First-principles data

According to r2SCAN+rVV10 shifted to the HSE06 gap, KLi2SbCl6 in R-3 has a refractive index at long wavelengths of 1.83, an electronic permittivity of 3.34, a refractive index at 589 nm of 1.89, a birefringence at long wavelengths of 0.045, a birefringence at 589 nm of 0.049 and a Abbe number of 18.